Simulation summary

| Formula | Space group | Theory | Electron effective mass [m0] |
|---|---|---|---|
| monoclinic BaAu$_2$SnO$_2$Se$_2$ | C2, monoclinic | BEEF-vdW | 0.52 |